{"compound": "V2CuAl", "space_group": "P4/mmm", "system": "neutral Cu-on-V antisite, 32-atom cell, from the pure elements", "method": "HSE06", "remark": "doubtful: it includes the strain energy of another functional's geometry", "formation energy [eV]": 0.70}
{"compound": "WV₂", "space_group": "#139", "system": "neutral tungsten monovacancy, 27-atom cell, V-rich", "method": "r²SCAN", "formation energy [eV]": 3.28}
{"compound": "MgTiNi", "space_group": "P4/nmm", "system": "neutral Mg vacancy, 24-atom cell, from the pure elements", "method": "PBEsol", "formation energy [eV]": 1.62}
{"compound": "La₆SiP₂S₃", "space_group": "#12", "system": "neutral silicon antisite on the phosphorus site, 36-atom cell, from the pure elements", "method": "r²SCAN", "formation energy [eV]": 2.30}
{"compound": "Al₃MgSr", "space_group": "#119", "system": "neutral magnesium antisite on the aluminum site (4-fold site), 45-atom cell, from the pure elements", "method": "r2SCAN-L", "remark": "doubtful: it includes the strain energy of another functional's geometry", "formation energy [eV]": 0.32}
{"compound": "Rh₈Ir", "space_group": "#139", "system": "neutral iridium antisite on the rhodium site (next to 2 Ir and 10 Rh), 27-atom cell, Ir-rich", "method": "PBEsol", "formation energy [eV]": -0.07}
{"compound": "Zn₃CdS₃Te", "space_group": "#8", "system": "neutral interstitial cadmium, 32-atom cell, from the pure elements", "method": "PET-MAD-S 1.6 (machine-learned potential)", "formation energy [eV]": 2.69}
{"compound": "IrMgO₄", "space_group": "#14", "system": "neutral magnesium antisite on the iridium site, 24-atom cell, from the pure elements", "method": "OFR2", "remark": "doubtful: it includes the strain energy of another functional's geometry", "formation energy [eV]": 0.22}
{"compound": "KMnCO3F", "space_group": "P-6c2", "system": "neutral O vacancy, 42-atom cell, from the pure elements", "method": "r²SCAN", "remark": "not the ground state", "formation energy [eV]": 4.50}
{"compound": "Ge₆SnSe₈", "system": "neutral tin antisite on the selenium site (next to 2 Ge and 1 Sn) in a sheet, 30-atom cell, from the pure elements", "method": "PET-OMat-S+D3(BJ) (machine-learned potential)", "formation energy [eV]": 1.36}
{"compound": "PtHf₂S₄Se₂", "space_group": "#156", "system": "neutral platinum antisite on the hafnium site (next to 6 S), 36-atom cell, from the pure elements", "method": "r2SCAN+D3(BJ)", "formation energy [eV]": 5.14}
{"compound": "Zn₄Cd₂MgTe₇", "space_group": "#160", "system": "neutral magnesium antisite on the zinc site (site 4 of 4), 42-atom cell, from the pure elements", "method": "HSE06", "formation energy [eV]": -0.87}